Calculated properties

r²SCAN predicts that Pd$_2$Mg$_3$Sc$_3$ in P4/mmm has a ρ of 4.26 g/cm³, an energy relative to competing phases of 18 meV/atom, an E$_{coh}$ per atom of 3.65 eV/atom and an electronic DOS g(E$_F$) of 0.45 per eV per atom.
DFT-LDA gives the (10-10) GaSc$_2$Te surface in P6$_3$/mmc a specific surface energy of 0.56 J/m2.
r2SCAN+D4 predicts that CuPt2Te6 in P-31m has a magnetic moment per atom of 0.00 μB/atom.
r²SCAN gives the (110) full-Heusler TiCo$_2$Ge surface an E$_{ad}$ of H using r²SCAN of -0.97 eV, an E$_{ad}$ of O using r²SCAN of -1.96 eV and a difference in adsorption energies (H minus O) at the r²SCAN level of 1.00 eV.
r²SCAN predicts that dilute-limit Sr incorporation in Zr$_2$YN$_3$ in I4/mmm has a strontium heat of solution of -0.49 eV, a strontium solution energy E$_{sol}$ at saturation of 0.44 eV and a change in crystal volume on incorporating a single strontium impurity of 9.3 Å^3.
GGA-PBEsol gives Sn$_3$GaZr$_5$ in P6$_3$/mcm a shear modulus G of 78 GPa and an E-modulus of 192 GPa.
r2SCAN+rVV10 predicts that CeCoSb2 in P4/nmm (remark: the magnetic order is undecided) has a magnetic moment per atom of 0.12 μB/atom.
r²SCAN predicts that the (100) surface of Mg16PS15 in Fmm2 has a specific surface energy of 0.76 J/m2.
r2SCAN+rVV10 gives SnHgAg$_2$Te$_2$S$_2$ in P1 a K$_0$ of 44 GPa.
r²SCAN predicts that Au7CdAl2 in I4/mmm has a ρ of 14.06 g/cm³, an energy relative to competing phases of 5 meV/atom, an E$_{coh}$ per atom of 3.47 eV/atom and an electronic DOS g(E$_F$) of 0.29 per eV per atom.
HSE predicts that rhombohedral Bi2Te3 in R-3m has a calculated minimum direct energy gap of 1.04 eV and a calculated E$_g$^SOC of 0.00 eV. Measurements on it find a smallest direct gap of 0.18 eV and a band gap of 0.15 eV (300 K).
PET-MAD, on structures that it relaxed and DFT didn't predicts that the (001) Pd$_2$Ta$_5$ surface in I4/mmm (remark: on (001), C next to Pd, H to Pd and Ta) has a co-adsorption energy of neighbouring CH$_4$ fragments from a machine-learning interatomic potential at its own optimised geometries of 0.05 eV.